Calculated properties

r2SCAN+rVV10 run on Fm-3m PbTe(100) on F-43m InP(110) finished: work of separation = 0.416 J/m², shortest distance across = 2.49 Å, interface dipole = -0.433 eV
r2SCAN+rVV10 run on cubic YPd3 (111) deposited on tetragonal MoO2 (101) finished: work of separation = 2.28 J/m², shortest distance across = 2.28 Å